formula; symmetry; functional; computed band gap [eV]; experimental value
SnS2; P-6m2; HSE06+D3(BJ); 1.3; SnS2 (2H, P-3m1): band gap = 2.2 eV (indirect)